DFT results

r2SCAN with spin–orbit coupling gives MgCdTe2 (space group R3m) an undoped conductivity σ divided by scattering time τ at 900 K of 0.00016 ×10¹⁸ per Ω m s.
r2SCAN with spin–orbit coupling predicts that Sr3AlAs3 (space group Cmce) (remark: The undoped crystal's own electrons and holes change the coefficient by 10 μV/K or more up to 10¹⁸ per cm³ at 900 K, and the second set's often at heavier doping and lower temperature too. Those values hang on the gap, and on giving electrons and holes the same relaxation time. r2SCAN usually makes a gap too narrow. HSE06 gives these bands a gap of 1.52 eV) has an intrinsic σ/τ along the a axis at 600 K of 1.5e-05 ×10¹⁸ per Ω m s, an intrinsic σ/τ along the a axis at 900 K of 0.0015 ×10¹⁸ per Ω m s, an undoped conductivity σ along lattice vector b divided by scattering time τ at 600 K of 2.3e-05 ×10¹⁸ per Ω m s, an undoped conductivity σ along lattice vector b divided by scattering time τ at 900 K of 0.0028 ×10¹⁸ per Ω m s, an intrinsic c-axis conductivity normalised by the relaxation time τ at 600 K of 3.1e-05 ×10¹⁸ per Ω m s and an intrinsic c-axis conductivity normalised by the relaxation time τ at 900 K of 0.0035 ×10¹⁸ per Ω m s.
HSE06 with spin–orbit coupling predicts that MgCdSn2P4 (space group I-4) has an undoped conductivity σ divided by scattering time τ at 900 K of 0.00012 ×10¹⁸ per Ω m s.
r2SCAN with spin–orbit coupling gives Ba2MgSeO6 (space group Fm-3m) an undoped conductivity σ divided by scattering time τ at 900 K of 0.0012 ×10¹⁸ per Ω m s.
HSE06 with spin–orbit coupling gives YPdAs (space group Pnma) an intrinsic c-axis conductivity normalised by the relaxation time τ at 300 K of 1.7 ×10¹⁸ per Ω m s, an intrinsic c-axis conductivity normalised by the relaxation time τ at 600 K of 4.7 ×10¹⁸ per Ω m s and an intrinsic c-axis conductivity normalised by the relaxation time τ at 900 K of 8.1 ×10¹⁸ per Ω m s.
HSE06 with spin–orbit coupling predicts that Pt2SeS (space group P-4m2) has an undoped conductivity σ divided by scattering time τ at 900 K of 0.0027 ×10¹⁸ per Ω m s.
r2SCAN with spin–orbit coupling gives KCu3Se2 (space group C2/m) (remark: The undoped crystal's own electrons and holes change the coefficient by 10 μV/K or more up to 10¹⁹ per cm³ at 600 K and up to 10²⁰ at 900 K, and the second set's often at heavier doping and lower temperature too. Those values, of which some even have their sign reversed, hang on the gap, and on giving electrons and holes the same relaxation time. r2SCAN usually makes a gap too narrow. HSE06 gives these bands a gap of 1.02 eV) an undoped conductivity σ divided by scattering time τ at 300 K of 0.0017 ×10¹⁸ per Ω m s, an undoped conductivity σ divided by scattering time τ at 600 K of 0.16 ×10¹⁸ per Ω m s and an undoped conductivity σ divided by scattering time τ at 900 K of 0.90 ×10¹⁸ per Ω m s.
r2SCAN with spin–orbit coupling gives Ag3BiS3 (space group R3c) (remark: The undoped crystal's own electrons and holes change the coefficient by 10 μV/K or more up to 10¹⁸ per cm³ at 900 K, and the second set's often at heavier doping and lower temperature too. Those values hang on the gap, and on giving electrons and holes the same relaxation time. r2SCAN usually makes a gap too narrow. HSE06 gives these bands a gap of 1.28 eV) an undoped conductivity σ divided by scattering time τ at 600 K of 0.0027 ×10¹⁸ per Ω m s and an undoped conductivity σ divided by scattering time τ at 900 K of 0.059 ×10¹⁸ per Ω m s.